First-principles data

sodium hexafluorostannate [P-31m]
functional: r2SCAN
effective mass of electrons: 0.66 m_e

MgZn2Sb2 [P-3m1]
functional: PBEsol
N(E) within ~0.2 eV of E_F: 0.187 states/eV per atom